Simulation summary

crystal  symmetry  case  method  remark  result  lab value
Au4Cu  R-3m, rhombohedral  (10-11)-oriented surface, 7.6 Å film  GGA-PBE  -  surface energy 0.91 J/m2  Cu0.2Au0.8 (alloy): mean surface energy 1.14 J/m² (1123 K)
FeB-type TiSi  Pnma, orthorhombic  -  PET-OMat-S (machine-learned potential)  -  formation energy -0.77 eV/atom  formation enthalpy -39.2 kcal/mol (298 K)
ordered Hf0.75Zr0.25S0.25Se1.75  Cm, monoclinic  -  rev-vdW-DF2  doubtful: it includes the strain energy of another functional's geometry  formation energy -1.40 eV/atom  -
rutile HfO2  -  (1 1 0)-oriented surface, 3.5 Å film  MACE-MPA-0 (machine-learned potential)  -  surface energy 1.60 J/m2  -
delta-MoN  P63mc, hexagonal  F incorporated on the N sublattice (FN) (site 2 of 2), 1 in 16  GGA-PBEsol  -  density of states within about 0.4 eV of the Fermi level 0.411 states/eV per atom  -
ordered LiTa0.5Nb0.5O3  R3, rhombohedral  neutral H interstitial defect (H_{i}), 40-atom cell, from the pure elements  RPBE  doubtful: it includes the strain energy of another functional's geometry  formation energy 1.26 eV  -
ordered MoS0.5Se1.5  Pmn21, orthorhombic  2D slab, 2 layers  rev-vdW-DF2  -  cleavage energy 0.38 J/m2  -
SnGeSi10  Cm, monoclinic  -  GGA-PBEsol  -  calculated band gap 0.38 eV  -
ordered Cd0.25Hg0.25Zn0.5S  P3m1, trigonal  (11-20)-oriented surface, 4.0 Å film  GGA-PBE  -  ionization potential 6.02 eV  -
ordered W0.25Mo0.75S0.5Se1.5  P3m1, trigonal  neutral Se vacancy (VSe) (site 4 of 6), 36-atom cell  optB86b-vdW  -  calculated widest gap near the Fermi level 0.365 eV; calculated gap between filled and empty levels 0.365 eV  -
CaIn2Si2  P2, monoclinic  As incorporated on the Si sublattice (AsSi) (5-fold site), 1 in 12  r²SCAN  doubtful: it includes the strain energy of another functional's geometry  substitution energy -1.05 eV  -
rock-salt CsCl  Fm-3m  (110) surface, 9.8 Å film  r²SCAN+rVV10  -  electron affinity 0.82 eV  -